DFT results

formula, symmetry, method, result
monoclinic K3Ca2PuO6, "C2/m, no. 12", r2SCAN+U, "sizes of spin moments (with spin-orbit coupling, Pu) 2.63 μB; net spin moment (with spin-orbit coupling) 2.84 μB per formula unit"
orthorhombic Ca2NiIrN2, "Pmmm, no. 47", DFT (r2SCAN), "sizes of spin moments (with spin-orbit coupling, Ni) 0.15 μB"
tau-boride Hf2Co21B6, -, DFT (r2SCAN), "sizes of spin moments (with spin-orbit coupling, Hf) 0.20 μB; net spin moment (with spin-orbit coupling) 26.71 μB per formula unit"
monoclinic AmBrCl2, "Pm, no. 6", r2SCAN+rVV10, "sizes of spin moments (with spin-orbit coupling, Am) 5.66 μB; net spin moment (with spin-orbit coupling) 5.84 μB per formula unit"
hexagonal RaMnS3, "P63/mmc, no. 194", DFT (r2SCAN), "sizes of spin moments (with spin-orbit coupling, Mn) 2.91 μB"
monoclinic Na2UNp2Se6, "C2/m, no. 12", r2SCAN+rVV10, "sizes of spin moments (with spin-orbit coupling, U) 2.04 μB; sizes of spin moments (with spin-orbit coupling, Np) 3.50 μB; net spin moment (with spin-orbit coupling) 9.65 μB per formula unit"
Tl2MnHf2S6, C2/m, DFT (r2SCAN), "sizes of spin moments (with spin-orbit coupling, Mn) 4.35 μB"
tetragonal LiUF5, "I41/a, no. 88", r2SCAN+U, "sizes of spin moments (with spin-orbit coupling, U) 1.60 μB; net spin moment (with spin-orbit coupling) 1.90 μB per formula unit"